With r2SCAN, we obtain for the (100) surface of Y2AlSi2 (yttrium aluminum silicide) (Immm, orthorhombic) (slab thickness = 4.1 Å) (remark: doubtful) a DOS near EF (about ±0.2 eV) of 0.390 states/eV per atom.
Calculations on the (100) surface of NiZnAl2 intermetallic (P2_1/m, monoclinic) (slab thickness = 6.2 Å) with PBE yield a DOS near EF (about ±0.2 eV) of 0.457 states/eV per atom.
With PBE, we obtain for the hcp ruthenium (10-10) surface (P6_3/mmc, hexagonal) (slab thickness = 7.0 Å) a DOS near EF (about ±0.2 eV) of 1.462 states/eV per atom.
With PBE, we obtain for the (110) surface of monoclinic Nb6C5 (C2/m) (13.6 Å film) a DOS near EF (about ±0.2 eV) of 0.444 states/eV per atom.
Calculations on ordered Si0.5Sn0.5 (Ama2, orthorhombic) with r2SCAN+rVV10 yield a DOS near EF (about ±0.2 eV) of 0.061 states/eV per atom.
With LDA, we obtain for the (110) surface of Heusler MnCo2Sb (Fm-3m) (4.2 Å film) a DOS near EF (about ±0.2 eV) of 1.309 states/eV per atom, a spin polarization near the Fermi level of -24.75 % and a largest atomic spin magnetic moment of 3.812 μB.
Calculations on a slab model of the (001) surface of HfNi intermetallic (thickness ~10 Å, Zr replacing the outermost Hf atoms) with PBE yield a DOS near EF (about ±0.2 eV) of 0.822 states/eV per atom.
Calculations on Ga1 Li2 P1 Te1 (P4/mmm, tetragonal) with PBEsol yield a DOS near EF (about ±0.2 eV) of 0.263 states/eV per atom.
Calculations on the (100) surface of WVO4 (tungsten vanadium oxide) (Cmmm, orthorhombic) (slab thickness = 13.3 Å) with PBE yield a DOS near EF (about ±0.2 eV) of 0.386 states/eV per atom, a spin polarization near the Fermi level of 51.63 % and a largest atomic spin magnetic moment of 1.743 μB.
Calculations on the C1 V2 (11-20) surface (P-3m1, trigonal) (slab thickness = 7.2 Å) with LDA yield a DOS near EF (about ±0.2 eV) of 0.766 states/eV per atom, a spin polarization near the Fermi level of 17.95 % and a largest atomic spin magnetic moment of 0.436 μB.
With r2SCAN, we obtain for the (11-20) surface of BaGa4Sn intermetallic (P3m1, trigonal) (slab thickness = 9.5 Å) a DOS near EF (about ±0.2 eV) of 0.389 states/eV per atom.
With r2SCAN, we obtain for TiNbO4 (titanium niobium oxide) (I-4m2, tetragonal) a DOS near EF (about ±0.2 eV) of 0.403 states/eV per atom, a spin polarization near the Fermi level of 78.09 % and a largest atomic spin magnetic moment of 0.407 μB.
Calculations on the (11-20) surface of PtNiAl3 intermetallic (P3m1, trigonal) (slab thickness = 6.2 Å) with PBE yield a DOS near EF (about ±0.2 eV) of 0.399 states/eV per atom.
Calculations on the (110) surface of Co3NiB2 (cobalt nickel boride) (Fmm2, orthorhombic) (slab thickness = 7.2 Å) with PBE yield a DOS near EF (about ±0.2 eV) of 1.092 states/eV per atom, a spin polarization near the Fermi level of -56.17 % and a largest atomic spin magnetic moment of 1.584 μB.
Calculations on an isolated sheet of 3R-niobium diselenide (1 layer thick) with rev-vdW-DF2 (remark: doubtful: the k-mesh, or the interpolation on it, may be too coarse) yield a DOS near EF (about ±0.2 eV) of 0.920 states/eV per atom.
Calculations on the (100) surface of MgAl2 intermetallic (Cmcm, orthorhombic) (slab thickness = 6.2 Å) with PBE (remark: doubtful) yield a DOS near EF (about ±0.2 eV) of 0.537 states/eV per atom.
With LDA, we obtain for the (001) surface of Ta2TiC3 (tantalum titanium carbide) (Immm, orthorhombic) (slab thickness = 18.8 Å) a DOS near EF (about ±0.2 eV) of 0.346 states/eV per atom.
With PBEsol, we obtain for the (11-20) surface of CoCu (P-6m2) (8.6 Å film) a DOS near EF (about ±0.2 eV) of 1.127 states/eV per atom and a largest atomic spin magnetic moment of 1.842 μB.
With PBE, we obtain for the (001) surface of ZrS (zirconium monosulfide) (P4/nmm, tetragonal) (slab thickness = 21.4 Å) a DOS near EF (about ±0.2 eV) of 0.568 states/eV per atom.
Calculations on a sheet of MoSeTe (P21/m) (1 layer) with r2SCAN+D3(BJ) yield a DOS near EF (about ±0.2 eV) of 0.322 states/eV per atom.
Calculations on the (001) surface of beta-Sn (I41/amd) (4.0 Å film) with r2SCAN+rVV10 (remark: doubtful) yield a DOS near EF (about ±0.2 eV) of 0.592 states/eV per atom.
Calculations on the (100) surface of RuNi3 intermetallic (Pmmn, orthorhombic) (slab thickness = 6.2 Å) with optB88-vdW yield a DOS near EF (about ±0.2 eV) of 1.845 states/eV per atom.
Calculations on the (110) surface of fluorite-type PtAl2 (Fm-3m) (10.5 Å film) with PW91 (remark: doubtful) yield a DOS near EF (about ±0.2 eV) of 0.439 states/eV per atom.
With PBEsol, we obtain for the (0001) surface of Li2AgP (lithium silver phosphide) (P6_3/mmc, hexagonal) (slab thickness = 15.3 Å) a DOS near EF (about ±0.2 eV) of 0.075 states/eV per atom.
With PBEsol, we obtain for the (110) surface of LiMg2Pt intermetallic (Fm-3m, cubic) (slab thickness = 9.0 Å) a DOS near EF (about ±0.2 eV) of 0.425 states/eV per atom.
With PBE, we obtain for the (010) surface of Ti2CuAl3 intermetallic (Cm, monoclinic) (slab thickness = 7.7 Å) a DOS near EF (about ±0.2 eV) of 0.985 states/eV per atom.
With PBE+D4, we obtain for a slab model of the (0001) surface of Ag (silver) (thickness ~7 Å, In replacing the outermost Ag atoms) (remark: doubtful) a DOS near EF (about ±0.2 eV) of 0.304 states/eV per atom.
With vdW-DF-cx, we obtain for an isolated sheet of WMoVS6 (tungsten molybdenum vanadium sulfide) (Cm, monoclinic) (2L) a DOS near EF (about ±0.2 eV) of 0.426 states/eV per atom.
With PBEsol, we obtain for the (100) surface of ZrSnTe (P4/nmm) (10.3 Å film) a DOS near EF (about ±0.2 eV) of 0.450 states/eV per atom.
Calculations on MnFeAl2Sn2 (P-4m2) with PBE yield a DOS near EF (about ±0.2 eV) of 0.677 states/eV per atom, a spin polarization near the Fermi level of -56.89 % and a largest atomic spin magnetic moment of 2.095 μB.
With PBEsol, we obtain for fcc indium a DOS near EF (about ±0.2 eV) of 0.459 states/eV per atom and an average electron speed at the Fermi level of 14.14 10⁵ m/s.
Calculations on a slab model of the (0001) surface of Mn3Ir intermetallic (thickness ≈ 8 Å) with WC yield a DOS near EF (about ±0.2 eV) of 1.197 states/eV per atom.